We ran PBEsol on r2SCAN+rVV10 geometries on a free-standing (001) film of 3 cation layers cut from polar orthorhombic (Pca21) HfO2 (polar axis c, with 1 × (F⁻ added on the positive face and O replaced by F on the negative face) per 26 Å² cell) (remark: not checked against measurements; the bare film is only metastable) and found that its energy change relative to the clean slab per surface charge pair added, with HF uptake and H₂O release (negative if favourable) is -3.954 eV.
When the first transition state in the aqueous cleavage of the Si-C bond of Si(OH)F2-CH2SiH3 (a cluster model of SiC or SiCO) by HF with H3O⁺ (3 further explicit waters, etchant at 1 mol/L, its parts already together, associative path; at this point: Si-F forms and H transfer) is calculated with B3LYP-D4/C-PCM, the Si–C distance to the leaving group is 1.835 Å, the imag. freq. (abs. value) is 206 cm-1, the bond-forming Si–F distance is 2.291 Å and the angle between the forming bond and the leaving-group bond is 83 degrees.
We ran r2SCAN ΔSCF on r2SCAN+rVV10 geometries on a C atom (bonded to 2 H, C and Ga; C-C 1.53 Å, C-Ga 1.98 Å; one of 2 alike) of intact adsorbed GaEt3 on bare Ge(100), with buckled dimers (p(2×2)) (coverage 0.78 per nm²) (remark: not checked against measurements; at best metastable, as a reacted form is lower) and found that its core-level C 1s binding-energy shift relative to C bonded to 2 H, C and Ga in gaseous GaEt3 is -1.40 eV, its initial-state component of the C 1s BE shift referenced to C with 2 H, C and Ga neighbors in gaseous Ga(C2H5)3 is 0.15 eV and its final-state (screening) part of the C 1s shift (relative to C bonded to 2 H, C and Ga in gaseous GaEt3) is -1.55 eV.
We ran r2SCAN on Cl-segregated Ru(0001)/wz-AlN(000-1) coincidence interface, N-terminated (solute coverage 1 atom per 0.76 nm², 4:3 coincidence cell, 30° rotation, AlN strained 0.5% and 0.5%) (remark: not checked against measurements; an idealized interface, with no sites tried inside the AlN) and found that its solute free-surface segregation energy, Ru fracture surface vs bulk Ru substitutional site (negative if favourable) is -6.35 eV.
When Cu (fcc) sigma-3 (111)[1-10] symmetric tilt grain boundary containing Ar (solute coverage of one atom per 0.66 nm²) is calculated with r2SCAN (remark: not checked against measurements), the free-surface segregation energy, ΔE_seg^FS, relative to substitutional solute in bulk Cu, with the solute where cleavage leaves it (negative = segregation favored) is -5.17 eV.
When a surface Pt atom (bonded to 9 Pt, and to N of the adsorbate; 0.2 Å above the adsorbate-free surface's top heavy atom) beside reacted SiMe3(NHSiMe3) (split into C5H16NSi2 (on Pt) and CH3 (on Pt)) on bare Pt(111) surface (0.94 nm⁻² coverage) is calculated with r2SCAN on r2SCAN+rVV10 geometries (remark: other products may be lower), the Pt Bader charge (ground state) is 0.12 e and the QTAIM charge of Pt in the presence of the core hole, including the hole's charge is 0.14 e.
When a pair made of H in an interstitial position and Y incorporated on the Al sublattice in AlN (charge -1, atom: Y with 1 H at 1.96 Å and 5 N at 2.18 to 2.92 Å, part of the defect) is calculated with r2SCAN ΔSCF (remark: such values missed their lab check, which had only other elements), the ΔE_B(Y 3d) relative to Y_Al (q = 0) is -0.90 eV, the initial-state contribution to the Y 3d core-level shift relative to substitutional Y on the Al site in charge state 0 is -0.86 eV and the final-state screening term in ΔE_B(Y 3d) relative to Y_Al(q = 0) is -0.04 eV.
We ran LDA on (Be, Si)-codoped w-GaN with Be on 25% and Si on 25% of cation sites (σ = 0, Ga₂₄Be₁₂Si₁₂N₄₈ SQS (one configuration), homogeneous P reversal, wurtzite → h-BN-like → inverted wurtzite) (remark: the same calculation in r2SCAN+rVV10 missed its lab check; real films switch at far lower fields) and found that its E_c,int from the path's maximum slope, forward direction is 41.3 MV/cm and its theoretical intrinsic coercivity from the steepest slope of the polarization-reversal path, backward is 42.4 MV/cm.
When the reaction Mo((CH3)3CN)2(N(CH3)2)2* → Mo((CH3)3CN)2(CH3NCH2)(N(CH3)2)* + H* on Si-terminated tetragonal MoSi2(112) precovered with 4.8 Cl per nm² (slab area 1.65 × 10⁻¹⁴ cm² per cell) is calculated with harmonic transition-state theory on optB88-vdW//rev-vdW-DF2 (remark: the same calculation in rev-vdW-DF2 missed its lab check on clean surfaces' barriers; the surface itself rearranges; the layer rearranges into a higher form than its reference, and a lower one may exist; any barrier to entering the layer is left out; may be too fast, as any rise to the separated fragments isn't counted), the log10 of the reactive sticking coefficient at 300 °C, neglecting site blocking by the layer is -10.7.
We ran RPBE//rev-vdW-DF2 on an adlayer of CuCp on Al/Cu-terminated θ-CuAl2(101) (slab area 1.88 × 10⁻¹⁴ cm² per cell) (remark: not checked against measurements) and found that its E_form per adsorbate (mean, 0.5 nm⁻², reference states Cu(s), CH₄(g), H₂(g)) is 6.40 eV, its E_form per adsorbate (mean, 1.1 nm⁻², reference states Cu(s), CH₄(g), H₂(g)) is 6.42 eV, its E_form per adsorbate (mean, 2.7 nm⁻², reference states Cu(s), CH₄(g), H₂(g)) is 6.72 eV, its E_form per adsorbate (mean, 3.2 nm⁻², reference states Cu(s), CH₄(g), H₂(g)) is 6.88 eV, its E_form per adsorbate (mean, 4.3 nm⁻², reference states Cu(s), CH₄(g), H₂(g)) is 7.07 eV and its E_form per adsorbate (mean, 5.3 nm⁻², reference states Cu(s), CH₄(g), H₂(g)) is 7.66 eV.
When a shorted capacitor of polar (Pca21) Hf0.5Zr0.5O2 (111) between Ru(0001) electrodes (6 cation planes thick, ordered alloy, hcp Ru strained to fit the film, abrupt single-domain model, polarization counted from cubic fluorite, with Nb in place of the metal of the electrode's first plane at its top interface, polarized toward the top interface, at the interface that the polarization points away from) is calculated with r2SCAN+rVV10 (remark: not checked against measurements; the film became distorted at an interface), the height of the first electrode layer above the film's outermost cations is 2.86 Å, the corrugation of the electrode plane nearest the film is 0.15 Å, the QTAIM charge per unit area on the closer half of the electrode is 1.17 e/nm², the average Bader charge of the film's outermost O atoms is -1.24 e and the signed distance from the film's outermost cation plane to its outermost oxygen atom (outward positive) is 0.94 Å.
We ran r2SCAN with HSE06 band edges on Pd on Mg's site in MgAl2O4 spinel (Fd-3m) (remark: less sure for a partly filled d or f shell; the carriers may be the host's own; a charge may not be stable; the host's gap may be too narrow) and found that its transition level ε(+/2+) measured from the VBM is 0.68 eV and its transition level ε(+/2+) measured down from the CBM is 6.50 eV.
When a surface O atom (bonded to H and Zr, and to Al of the adsorbate; 0.8 Å above the adsorbate-free surface's top heavy atom) beside intact adsorbed AlCl3 on hydroxylated monoclinic ZrO2(-111), with 4.5 bridging OH per nm² (coverage 0.75 per nm²) is calculated with PBEsol ΔSCF on r2SCAN+rVV10 geometries (remark: its lab check passed, but had no case like this; a bond of the surface opens), the E_B(O 1s) (adsorbate-free surface E_vac = 0, calibrated to one experimental line) is 536.82 eV and the ΔE_B(O 1s) relative to the substrate line is 1.99 eV.
We ran HSE06 on r2SCAN geometries on an O atom (bonded to 3 In and 1 Zn; 2.84 Å from the defect) at interstitial H (charge -1; as a hydroxyl; nearest metals In at 2.5 Å, In at 2.7 Å, In at 2.8 Å, In at 2.8 Å and In at 3.1 Å) in non-crystalline In-Zn oxide of metal composition In:Zn = 1:1 (remark: such values missed their lab check; a learned potential made the glass; it may ionize in a larger cell; metals trap two of the electrons, and in HSE06 such forms are almost never as stable as charge +1; the sign means little, as η is near 1) and found that its ¹⁷O quadrupolar coupling constant C_Q is -1.32 MHz.
When the etch step (*O)3SiF + HF(g) + H2O(g) → (*O)2SiF2 + *OH + H2O(g) (HF breaking the Si-O back bond, with H2O as the proton's relay) on a-SiO₂ (4.1 F/nm²) (Si site with initial bond lengths Si-F 1.56 Å and Si-O 1.61, 1.62, 1.64 Å, breaking the 1.64 Å bond, 1.45 nm² cell) is calculated with transition-state theory on HSE06-D3(BJ)//r2SCAN+rVV10 with a ωB97M-V cluster correction (remark: r2SCAN+rVV10 missed its lab check on barriers; one patch of a glass that a learned potential made; one site of one small amorphous model; the surface is metastable, as it has a lower form), the log₁₀ of the surface reaction rate constant k (s⁻¹) from the adsorbed state at 25 °C is -3.8, the log₁₀ of the surface reaction rate constant k (s⁻¹) from the adsorbed state at 250 °C is 2.6 and the log₁₀ of the surface reaction rate constant k (s⁻¹) from the adsorbed state at 600 °C is 6.0.
We ran ωB97M-V/SMD//B3LYP-D4 with no outer waters on the aqueous conversion of [Pb(CH2N5)(OH)(H2O)3] (roughly square pyramidal, singlet, ligand bound by 1 ring N) to [Pb(CH2N5)(OH)(H2O)2] (seesaw, singlet, ligand bound by 1 ring N) (balanced by liquid water; ligand, in any protonation state: 5-aminotetrazolate) (remark: not checked against measurements) and found that its standard free energy change ΔG° at 25 °C is -8.9 kJ/mol.
We ran r2SCAN on a Si dangling bond (backed by three Si, a centre of the Pb family) with added H near the interface of structural model 2 of the Si(001)/SiO₂ interface (depth in Si = 1.1 Å, relative to interface 1) (remark: one site in one model; a lower structure may be missing; the same calculation in HSE06 missed its lab check) and found that its binding energy with respect to atomic H (positive = exothermic binding), q = 0 → 0 is 3.36 eV, its H detachment energy to a free atom (electron chemical potential at the Si valence band top, positive if bound) is 3.36 eV, its binding energy referenced to a single H atom in vacuum (Fermi level midway between the Si VBM and CBM, positive for exothermic binding) is 3.36 eV and its binding energy relative to an isolated H atom with the Fermi level at the Si conduction band minimum (positive = bound) is 3.33 eV.
We ran ωB97M-V/SMD//B3LYP-D4 on TS1 for Ga–As cleavage by HF in the GaAs cluster model Ga(OH)₂(H₂O)-AsH₂ in aqueous solution (4 further explicit waters, etchant at 1 mol/L, a path on which the metal first binds the new group; at this point: Ga-F forms) and found that its Ga-As WBO (bond to leaving group) is 0.98, its intrinsic atomic orbital (IAO) charge on the Ga center is 1.06 e, its intrinsic atomic orbital (IAO) charge of the departing arsenic is -0.12 e and its WBI(Ga–F, forming) is 0.21.
When atomic Si on a single HfSe₂ sheet (1T polytype, isolated adatom) is calculated with rev-vdW-DF2 (remark: the same calculation in r2SCAN+rVV10 missed its lab check on barriers), the E_a for hopping along the fast-diffusion direction is 0.553 eV.
We ran r2SCAN+rVV10//rev-vdW-DF2 on the reaction RhCl(CO)2* + O* → RhCl(CO)* + CO2* on Rh(211) precovered with 7.5 O per nm² (1.07 nm² cell) (remark: the same calculation in rev-vdW-DF2 missed its lab check on clean surfaces' barriers; the layer rearranges into a higher form than its reference, and a lower one may exist; the barrier may be too high, as the path starts above the reactants' lowest state; the barrier may be too low, as DFT didn't follow the whole path; the slab's lower magnetic state isn't used) and found that its ΔE‡ from the separately adsorbed reactants is 1.76 eV.
We ran LAK on r2SCAN geometries on an O atom (neighbours Ga at 1.85 Å (which has 4 O), Ga at 1.89 Å (4 O), Ga at 1.99 Å (4 O); 2.43 Å from the defect) at an O vacancy holding one H (charge 0; as H on metal; the missing O was bonded to 3 Ga; nearest metals Ga at 1.6 Å, Ga at 1.9 Å, Ga at 2.3 Å, In at 3.3 Å and In at 3.7 Å) in non-crystalline In-Ga oxide of metal composition In:Ga = 1:2 (remark: not checked against measurements; a learned potential made the glass; it may ionize in a larger cell; this form is never the stable one in HSE06) and found that its A_iso(¹⁷O) is -90.0 MHz, its smallest-magnitude principal value of the ¹⁷O hyperfine tensor is -83.0 MHz, its intermediate-magnitude principal value of the ¹⁷O hyperfine tensor is -83.0 MHz and its largest-magnitude principal component of the oxygen-17 hyperfine interaction is -104 MHz.
We ran r2SCAN+rVV10 on trimethylindium (TMIn) adsorbed on a bare Au(111) slab (adsorbed as the whole molecule, 0.86 per square nanometre) (remark: the real surface's reconstruction is left out; at best metastable, as a reacted form is lower in r2SCAN+rVV10) and found that its q_ads (Bader, net) is 0.07 e and its change in surface work function due to the adsorbate is -0.18 eV.
We ran r2SCAN on r2SCAN+rVV10 geometries on a C atom (in C4H13N2OTi; bonded to 3 H and N; one of 4 alike) of the adsorbed product of the step O-Ti(NMe2)3* + H2O → O-Ti(NMe2)2(OH)* + HNMe2 (earlier: Ti(NMe2)4 binds at O-H and loses NMe2 as HNMe2) on hydroxylated hexagonal La₂O₃(0001) surface at a coverage of 10.0 OH nm⁻² (0.83 nm⁻² coverage) (remark: one of several forms of this termination; the surface is metastable, as it has a lower form; the product may have lower forms) and found that its C Bader charge (ground state) is 0.39 e and its range of initial-state C 1s core-level shifts among like atoms (max − min) is 0.30 eV.
We ran PBEsol on rescaled r2SCAN geometries on He trapped at a vacancy of Ta in TaC (Fm-3m) (He next to 6 C, including the vacancy's formation, He taken from He gas, removed Ta referred to the pure element) (remark: not checked against measurements) and found that its heat of solution without zero-point correction is 5.01 eV and its heat of solution with the ZPE correction calculated in r2SCAN is 5.11 eV.
We ran PBEsol on HSE06 geometries on a pair made of Si incorporated on the Ge sublattice and Hf incorporated on the Ge sublattice in hexagonal GeO₂ (charge +1, spin 1/2, about C1 symmetry, nucleus: Ge with 4 O at 1.73 to 1.74 Å, 4.4 Å from the atom with the most spin) (remark: HSE06, which gave the structure, may spread the hole too far) and found that its ⁷³Ge quadrupolar coupling constant is 8.27 MHz and its atomic spin population (Voronoi partitioning) is -0.001 electrons.
When an O vacancy holding one H in amorphous In-Hf-Zn oxide (In:Hf:Zn = 3:1:2) (mean over sites) is calculated with HSE06 (remark: a learned potential made the glass; not checked against measurements; leaves out levels buried in the valence band, so may be too shallow; some of its traps are shallow in r2SCAN, and may ionise in a larger cell), the E_KS − E_CBM for the filled defect level, q = -1 is -1.22 eV.
We ran rev-vdW-DF2 on the reaction Ru(Me-amd)* → Ru(CH3NC(CH3)NCH2)* + H* on Al/Ru-terminated RuAl(110) (Me-amd: N,N'-dimethylacetamidinate) (remark: this method missed its lab check) and found that its activation energy (E_a) relative to the adsorbed reactant state is 0.49 eV.
When Ge–Ge bond cleavage by water in the Ge cluster model Ge(GeH₃)(OH)₂-GeH₃ in the aqueous phase (associative pathway in pure water, 4 extra explicit H2O) is calculated with PBE0-D3(BJ)/SMD//B3LYP-D4 (remark: this method missed its lab check; ωB97M-V's barriers for Ge and SiGe are far above those from measured etch rates), the largest free energy barrier at 25 °C measured from the reactants or any preceding minimum is 127.1 kJ/mol and the log10 of the reaction rate per bond in 1/s from the Eyring equation for pure water at 25 °C is -9.5.
When one S atom on free-standing graphene with a single C vacancy whose 3 rim atoms are replaced by N is calculated with RPBE-D3(0) on r2SCAN+rVV10 geometries (remark: r2SCAN+rVV10 missed the one such barrier measured; bonds of the sheet break open; the atom probably desorbs more easily than it passes; partly strain, at r2SCAN+rVV10's lattice constant), the energy barrier from its landing spot through the sheet to the opposite side is 2.96 eV.
We ran HSE06 on an O vacancy near the interface of orthorhombic HfO2(100) on amorphous SiO2 (3.3 Å into the amorphous SiO2 from interface 2, at a site bonded to 2 Si) (remark: one site in one model) and found that its total spin magnetisation in charge state +1 is 1 Bohr magnetons, its closest Si–Si distance across the vacancy at charge +1 is 2.97 Å and its highest Hirshfeld atomic spin density, on Si, q = +1 is 0.33 Bohr magnetons.
When an O atom (bonded to 3 Ga; 2.38 Å from the defect) at interstitial H (charge -1; as H on metal; nearest metals Ga at 1.6 Å, Ga at 1.7 Å, Ga at 2.8 Å, Ga at 3.0 Å and Ga at 3.1 Å) in amorphous Ga-Zn oxide (Ga:Zn = 5:1) is calculated with HSE06 on r2SCAN geometries (remark: such values missed their lab check; a learned potential made the glass; usually not the lowest form at this charge), the ¹⁷O quadrupolar coupling constant C_Q is 5.18 MHz.
When the reaction SiH2I2* → SiHI2* + H* on Ni/Si-terminated NiSi(111) precovered with 1.9 Me-amd per nm² (1.54 nm² cell, Me-amd: N,N'-dimethylacetamidinate) is calculated with rev-vdW-DF2 (remark: this method missed its lab check on clean surfaces' barriers; the layer rearranges into a higher form than its reference, and a lower one may exist; the search may have missed a lower arrangement of the layer; getting through the layer probably has a higher barrier; only an estimate, as no saddle converged), the transition-state energy relative to the separately adsorbed products is 1.44 eV and the apparent activation barrier, referenced to the gas-phase reactant is -0.47 eV.